Calculated properties

Within ωB97M-V/SMD//B3LYP-D4, the SiH(OH)2-NHSiH3 + NH4⁺/HF2⁻ reaction in water (Si–N cleavage, silicon nitride cluster model) (3 further explicit waters, etchant at 1 mol/L, its parts already together, associative path) (remark: this method missed its lab check) is found to have a complexation free energy at 25 °C (reactant complex minus separated reactants) of 11.1 kJ/mol, a Gibbs energy of activation Δ‡G for TS1 measured from the isolated reactants (formation of the Si-F bond, 25 °C) of 37.9 kJ/mol, a relative free energy ΔG of the adduct IM1 at 25 °C (separated reactants taken as zero) of 31.0 kJ/mol, a free energy of the hydrogen-transfer transition state TS2 with respect to the isolated reactants at 25 °C of 48.5 kJ/mol, a free energy of intermediate 2 (an adduct) with respect to the isolated reactants at 25 °C of -0.2 kJ/mol and a ΔG(separated reactants → Si-N cleavage TS3) at 25 °C of 6.6 kJ/mol. A Co atom (bonded to N and 3 C, and to 3 Ru of the surface) of intact adsorbed Co(CO)3(NO) on Ru(0001), with a quarter layer of O in hcp hollows (2×2) (coverage 0.99 per nm²) was studied in PBEsol ΔSCF on r2SCAN+rVV10 geometries (remark: not checked against measurements; less sure for a transition metal in a compound), where its ΔBE(Co 2p3/2) vs. Co bonded to N and 3 C in Co(CO)3(NO)(g) (adsorbate-free surface work function added) equals -2.52 eV. the dissociation of adsorbed SiClCH3 into adsorbed SiCH3 and Cl on the Co/Si-terminated CoSi2(110) surface was studied in r2SCAN+rVV10//rev-vdW-DF2 (remark: the same calculation in rev-vdW-DF2 missed its lab check), where its activation energy from the adsorbed reactant equals 0.23 eV. V_O in tetragonal ZrSiO4 [I4_1/amd] (net spin 1 μB at charge +1 and 0 μB at charge 0) was studied in HISS (remark: one charge is never the lowest (negative U); such values missed their lab check), where its Franck–Condon relaxation energy in charge state +1 after a vertical transition from charge state 0 equals 1.50 eV, its dimensionless Huang–Rhys coupling constant S for the defect relaxing in charge state +1 from its charge 0 geometry equals 35, its energy of the effective phonon mode at charge +1, 1D configuration coordinate for the +1/0 transition equals 38 meV, its Franck–Condon relaxation energy in charge state 0 after a vertical transition from charge state +1 equals 1.46 eV, its dimensionless Huang–Rhys coupling constant S for the defect relaxing in charge state 0 from its charge +1 geometry equals 32 and its energy of the effective phonon mode at charge 0, 1D configuration coordinate for the +1/0 transition equals 40 meV. Si–Si bond oxidation by H2O2 in water (Si(OH)3-Si(GeH3)3 cluster model of SiGe) (3 further explicit waters, etchant at 1 mol/L, multistep oxidation) was studied in PBE0-D3(BJ)/SMD//B3LYP-D4 (remark: this method missed its lab check; in ωB97M-V/SMD it lies below a neighboring minimum, so is no barrier from that side), where its ΔG_TS1 referenced to the separate reactants (Si–O bond making and H transfer, T = 25 °C) equals 65.4 kJ/mol. Within harmonic transition-state theory on rev-vdW-DF2, the splitting of surface-bound CH3OH into surface-bound CH3O and H on the molybdenum (110) surface already carrying 2.3 ethylcyclopentadienyl ligands per square nanometer (1.75 nm² cell) (remark: this method missed its lab check on clean surfaces' barriers) is found to have a log10 kf(200 °C) in s⁻¹ of 9.7, a log10 kf(300 °C) in s⁻¹ of 10.2, a log10 kf(400 °C) in s⁻¹ of 10.4, a log10 of the site-normalized backward rate constant in s⁻¹ at unit coverages, 300 °C of -1.9 and a log10 of the unblocked reaction probability per gas-surface encounter at 300 °C (no blocking by the layer) of -1.8. Within RPBE//rev-vdW-DF2, the reaction Al(CH3CH(CH2)CH3)(acac)* → Al(CH3CH(CH2)CH3)* + acac* on Al-terminated NiAl(100) (acac: acetylacetonate) (remark: this method puts whole depositions too far uphill) is found to have a ΔrE for separately adsorbed species of -0.21 eV. Within DFT-r2SCAN, an O atom (bonded to 2 In and 2 Zn; 3.42 Å from the defect) at an O vacancy holding one H (charge +1; as H on metal; the missing O was bonded to 1 In, 1 Ga and 2 Zn; nearest metals Ga at 1.8 Å, Zn at 2.0 Å, In at 2.5 Å, Zn at 2.6 Å and Ga at 3.2 Å) in a-In–Ga–Zn–O with cation ratio In:Ga:Zn = 1:1:4 (remark: such values missed their lab check; a learned potential made the glass) is found to have a ¹⁷O NMR quadrupolar coupling parameter C_Q of 3.09 MHz and a quadrupole asymmetry parameter η of 0.29. A surface Ga atom (bonded to 4 O, and to O of the adsorbate; 1.1 Å below the adsorbate-free surface's top heavy atom) beside the adsorbed product of the step O-TiCl3* + H2O → O-TiCl2(OH)* + HCl (earlier: TiCl4 binds at O-H and loses Cl as HCl) on a-InGaZnO4 functionalized with OH at 6.9 groups/nm² (coverage 0.86 per nm²) was studied in r2SCAN+rVV10 (remark: one small patch, and a learned potential made the glass; the surface is metastable, as it has a lower form; the product may have lower forms), where its distance from Ga to its nearest bonded O neighbour equals 1.84 angstrom, its distance from Ga to its farthest bonded O neighbor equals 1.99 angstrom and its r(Ga_surf–O_ads) equals 1.92 angstrom. the reaction RuF5* + H* → RuF4* + HF* on Al/Ru-terminated RuAl(110) was studied in optB88-vdW//rev-vdW-DF2 (remark: this method puts whole depositions too far uphill), where its ΔrE for separately adsorbed species equals 0.23 eV. Ba on Hf's site next to Ta on Hf's site in monoclinic HfO2 [P21/c] (charge 0, spin 1/2, about C1 symmetry, nucleus: O with 1 O at 2.04 Å and 4 Hf at 2.13 to 2.77 Å, with the most spin) was studied in r2SCAN on HSE06 geometries (remark: this charge is never the stable one), where its ¹⁷O quadrupolar coupling constant CQ equals -6.93 MHz and its spin-up minus spin-down electron count in the atom's Voronoi cell equals 0.507 electrons. Within r2SCAN+rVV10, Hf0.5Zr0.5O2:Tb (6.25 cat%) in the monoclinic P21/c phase with compensating V_O on 1.56% of sites (stress-free, one quasi-random Hf15Zr15Tb2O63 cell) is found to have a direction-averaged clamped-strain static permittivity of 18.2, an ε_min^S (static, smallest principal value) of 15.4, a middle eigenvalue of the static dielectric tensor at fixed strain of 18.8 and a greatest principal value of the static relative permittivity tensor at zero strain change of 20.4. Within DLPNO-CCSD(T)/CBS//B3LYP-D4 plus ωB97M-V/SMD solvation, the aqueous reaction S(O)2(OH)(OOH) + H16Si10 (SMILES [SiH2]1[SiH]2[SiH2][SiH]3[SiH2][SiH]1[SiH2][SiH]([SiH2]2)[SiH2]3) → H16OSi10 (SMILES O1[SiH2][SiH]2[SiH2][SiH]3[SiH2][SiH]1[SiH2][SiH]([SiH2]2)[SiH2]3) + H2SO4 (undissociated molecules at 1 mol/L in pure water, no explicit solvent) (remark: checked against only a few measurements) is found to have a reaction Gibbs energy ΔrG at 25 °C of -488.1 kJ/mol. Within DFT-r2SCAN, phosphorus trapped by the titanium vacancy in orthorhombic TiSi [Pnma] (P next to 2 Si and 6 Ti, one Si atom moved from its own site to a site of Ti) is found to have an energy quantum of the softest of the three localised phosphorus vibrations with the host held fixed of 37 meV, a P LVM energy (middle of 3 modes, fixed host) of 37 meV and a highest vibrational mode energy ħω of P (host atoms fixed) of 39 meV. Within ωB97X-D3(BJ), the metathesis reaction WH3F3 + BH3 → WH4F2 + BH2F in the gas phase is found to have a molar reaction entropy ΔrS at T = 298 K and p = 1 bar of 6.3 J/(mol K) and a ΔZPE of reaction of 8.5 kJ/mol. Within HISS, a Si dangling bond (backed by three C) near the interface of SiO2 on 4H-SiC(11-20) (0.8 Å into the 4H-SiC from interface 1, total charge +1, reaction: Si-H + H in a bond of the channel → bare Si + H2) (remark: one path at one site in one model; the bonds that change differ from those named; the H2 is bound to the site; may include a change elsewhere in the stack; the same calculation in HSE06 missed its lab check) is found to have a forward barrier height of 1.27 eV, a reverse activation energy of 0.98 eV and a reaction energy (negative = exothermic) of 0.28 eV. Within r2SCAN molecular dynamics, the recoil ejection of Zn from the surface of bare zinc-blende ZnS(110) (kick along the outward normal to the Zn atom, which has 3 Zn-S bonds to the surface and lies 0.56 Å below the highest atom, 1.22 nm² cell at 0 K, one trajectory after a recoil of 7.413 eV) is found to have a F_restoring on Zn at t = 125.52 fs of 1.10 eV/Å and a F_restoring on Zn at t = 180.72 fs of 0.07 eV/Å. Within PBEsol on HSE06 geometries, Al-site vanadium in sapphire (Al2O3) (charge +1, spin 1/2, about C1 symmetry, nucleus: Al with 6 O at 1.83 to 2.00 Å, 2.83 Å from the atom with the most spin) is found to have a spin-up minus spin-down electron count in the atom's Voronoi cell of 0.004 electrons. a parallel bilayer of CdCl2 on GaSe with its upper layer shifted 1/6 of the cell's long diagonal from AbbA AbC stacking (sites lettered from the bottom, anions in capitals, strained to a common lattice, AbbA BcA is at 1/3) was studied in r2SCAN+rVV10 (remark: not checked against measurements), where its stacking energy ΔE referenced to AbbA BcA equals 37.63 meV per unit cell, its interlayer distance between facing atomic planes equals 3.542 angstrom and its electrostatic potential jump from the vacuum below to the vacuum above equals 28.5 mV. Within PBE0-D3(BJ) on r2SCAN+rVV10 geometries, the reaction Se-Se + HBr → Se-Br + H-Se of one molecule with one Se-Se bond in amorphous-phase GeSe2 (at one 2.34 Å bond picked as typical, with the attacked Se bonded to 1 Se and 1 Ge, and the leaving Se to 1 Se and 1 Ge at an angle of 102° to the bond) (remark: a learned potential made the glass; the attacked bond doesn't fully break) is found to have a calculated cell bandgap at the Γ point after the reaction of 1.93 eV. Ge on Zr's site next to La on Zr's site in monoclinic ZrO2 [P21/c] (charge -1) was studied in DFT-r2SCAN (remark: such values missed their lab check), where its O 1s initial-state CLS (binding-energy scale, perfect-crystal reference) of one atom at a distance of 4.3 Å from the defect centre equals -0.42 eV. Within RPBE + transition-state theory with a kT/h prefactor, a regular Si-N bond near the interface of Si3N4 on Si(001) (1.8 Å into the amorphous Si3N4 from interface 1, total charge 0, reaction: among the atoms of Si-N + H2O, a step that breaks Si-N and O-H and forms Si-O and N-H) (remark: one path at one site in one model; a more direct path may be much lower; not checked against measurements) is found to have a log10(k_forward [s⁻¹]), ZPE included, at 125 °C of -1.1, a log10(k_forward [s⁻¹]), ZPE included, at 400 °C of 4.8, a log10 of the ZPE-corrected reverse rate constant in s⁻¹ at 125 °C of -2.7 and a log10 of the ZPE-corrected reverse rate constant in s⁻¹ at 400 °C of 3.9. Within DFT-r2SCAN, an Sb atom dissolved interstitially in amorphous Ni50Ta50 (relaxed from the largest voids, mean over sites) (remark: not checked against measurements; a learned potential made the glass) is found to have a solution energy with bulk antimony as the reference state of 0.69 eV. Within RPBE-D3//r2SCAN+rVV10, SiH3(NiPr2) adsorbed on bare GaAs(110) (coverage 0.74 per nm², intact) (remark: the same calculation in r2SCAN+rVV10 missed its lab check) is found to have a binding energy to the surface (negative if bound) of -0.69 eV. the reaction ZrCp2Cl2* → ZrCpCl2* + (Cp)* on Si-terminated ZrSi2(021) (axes c < a < b) was studied in optB88-vdW//rev-vdW-DF2 (remark: the same calculation in rev-vdW-DF2 missed its lab check; the barrier may be far too high, as the path may not begin at the reactant's lowest pose; the saddle is mainly another motion than the bond's breaking), where its activation energy from the adsorbed reactant equals 0.98 eV and its transition-state energy referenced to the vapour-phase reactant equals -0.22 eV. A Zn atom (bonded to 4 O; 3.92 Å from the defect) at interstitial H (charge -1; as a hydroxyl; nearest metals Ga at 2.3 Å, Ga at 2.5 Å, Ga at 2.5 Å, Ga at 2.9 Å and In at 3.3 Å) in a-In–Ga–Zn–O with cation ratio In:Ga:Zn = 1:4:1 was studied in DFT-r2SCAN (remark: not checked against measurements; a learned potential made the glass; metals trap two of the electrons, and in HSE06 such forms are almost never as stable as charge +1; includes a lasting rearrangement of the glass; without the cell's charged background, about 0.2 eV higher per unit of positive charge; with the core hole its sign may differ), where its Zn 1s binding energy shift without final-state effects, relative to the Zn average in the defect-free film equals -0.03 eV and its Zn 1s binding energy shift in the initial-state approximation, relative to the same atom without the defect equals -0.01 eV. the gas-phase ligand exchange NiCp(NO) + Al(CH3)3 → Ni(CH3)(NO) + Al(CH3)2Cp was studied in PBE0-D3(BJ)//ωB97X-D3(BJ) (remark: not checked against measurements; spin-contaminated), where its enthalpy of reaction at 298 K equals 137.2 kJ/mol. an Ir atom dissolved interstitially in amorphous La2O3 (charge 0, mean over cells' lowest sites) was studied in PBEsol on r2SCAN geometries (remark: not checked against measurements; a learned potential made the glass; charge or spin leaves the guest in some cells; the glass settled further in some cells), where its solution energy with bulk iridium as the reference state equals 2.30 eV and its dissolution energy with respect to a free Ir atom equals -6.07 eV. gaseous GaMe2(iPr-amd) (name: (N,N'-diisopropylacetamidinato)dimethylgallium) was studied in r2SCAN-D4//ωB97X-D3(BJ) (remark: not checked against measurements; the ion is at best metastable), where its anion vertical electron detachment energy (VEDE) equals 0.39 eV. the reaction SiH3CH3* → SiH2CH3* + H* on Si-terminated PtSi(011) (axes b < a < c) precovered with 3.8 CH3 per nm² (1.58 nm² cell) was studied in RPBE//rev-vdW-DF2 (remark: not checked against measurements), where its ΔrE for separately adsorbed species equals -1.12 eV. Within r2SCAN on r2SCAN+rVV10 geometries, the reaction B-N + H2S → B-SH + H-N of one molecule with one B-N bond in amorphous sp²-bonded BN (at one 1.42 Å bond picked as typical, with the attacked B bonded to 3 N, and the leaving N to 3 B at angles of 102° and 115° to the bond) (remark: not checked against measurements; the glass is a bond-switching model) is found to have a reactant complex energy with respect to the isolated molecule and the empty glass of 0.46 eV. The reaction La-O + HBr → La-Br + H-O of one molecule with one La-O bond in amorphous-phase La2Si2O7 (at one 2.64 Å bond picked for a low product, with the attacked La bonded to 9 O, and the leaving O to 3 La at angles of 95° and 138° to the bond) was studied in r2SCAN+rVV10 (remark: this method missed its lab check on reaction energies; a learned potential made the glass; other bonds change too; the search is unsure in glasses with a metal; the molecule falls apart with no barrier; the attacked bond doesn't fully break), where its ΔEr with respect to the isolated gas molecule and the empty glass host (exothermic if < 0) equals -1.97 eV.